Q: What does PBEsol give for the SnGe(11-20) surface in P3m1 (H-terminated 4.3 Å slab)?
A: The electron affinity is 3.43 eV.

Task: estimate the PBE result for the (010) surface of HfSiO4 in Cmmm (6.5 Å film).
Answer: electron affinity 5.54 eV

Task: estimate the PBE+D3(BJ) result for the chalcopyrite magnesium silicon nitride(110) surface in I-42d (film 9.8 angstroms in thickness).
Answer: electron affinity 2.65 eV

Task: estimate the HSE06@PBE result for a nanosheet of ZrSn3S8 in P2/m (layer count 1).
Answer: electron affinity 5.45 eV

Q: What does rev-vdW-DF2 give for a nanosheet of Pd2TeSe3 in P21 (2-layer slab) (remark: doubtful)?
A: The electron affinity is 4.42 eV.

Task: estimate the revTPSS result for a neutral missing S atom (v_{S}) (next to 3 Bi) in a sheet of SnBiSbS4 (cell size N_atoms = 28).
Answer: electron affinity 4.99 eV

Task: estimate the LDA result for the germanium-IV(110) surface (H-terminated 7.4 Å slab).
Answer: electron affinity 3.58 eV

Q: What does r2SCAN give for the NaLiCl2(110) surface in P4/mmm (film 10.7 angstroms in thickness)?
A: The electron affinity is 0.85 eV.

Q: What does PBEsol give for the (110) face of orthorhombic tridymite (silica) in C2221 (film 4.4 angstroms in thickness)?
A: The electron affinity is 2.82 eV.
As measured, SiO2 (amorphous) has an electron affinity of 0.9 eV (298 K).

Q: What does PBEsol give for the In2PSb(11-20) surface in P3m1 (film 4.4 angstroms in thickness)?
A: The electron affinity is 3.68 eV.

Task: estimate the PW91 result for a nanosheet of WMo2S6 in Cm (layer count 1).
Answer: electron affinity 4.09 eV

Q: What does LDA give for the (111) surface of antifluorite Li2S in Fm-3m (6.6 Å film)?
A: The electron affinity is 1.43 eV.